Formula	Case	Theory	Remark	Average ICOHP of the intact Pt–Pt back bonds before surface modification, for a lifted surface Pt that binds 4 added O [eV]	Bond-averaged ICOHP of the back bonds to Pt left intact by the modification (modified surface, outwardly displaced surface Pt bound to 4 added O) [eV]
Pt(111) + 11.2 O/nm² (adsorbed on the bare surface)	0.80 nm^2 surface supercell	r2SCAN+rVV10	a rebuilt layer, which a real surface needn't reach; from a provisional projection; r2SCAN+rVV10's magnetism here may be an artefact	-1.17	-0.12